Formula & Space group & System & Theory & Remark & Highest Γ-point phonon frequency [cm⁻¹] \\
\hline
AuPdSn & P4/nmm, tetragonal & - & PET-OMAD-S (machine-learned potential) & without LO-TO splitting & 173 \\
Co$_{2}$Si$_{2}$TaTi & Amm2, orthorhombic & - & PBEsol & without LO-TO splitting & 431 \\
Ge3N2O3 & Cmcm & - & r2SCAN & without LO-TO splitting & 894 \\
Na$_{6}$OTe$_{2}$ & P$\bar{3}$m1, trigonal & - & SevenNet-l3i5 (machine-learned potential) & without LO-TO splitting & 370 \\
Cs2CdTe2 & Ibam & - & PET-MAD-S 1.6 (machine-learned potential) & without LO-TO splitting & 152 \\
dhcp palladium & P6$_{3}$/mmc, hexagonal & - & MACE-MPA-0 (machine-learned potential) & without LO-TO splitting & 200 \\
VIr3 & Pm-3m & - & r2SCAN & without LO-TO splitting & 183 \\
Br$_{6}$Mo & R$\bar{3}$, rhombohedral & under an applied pressure of 8 GPa & LDA & without LO-TO splitting & 266 \\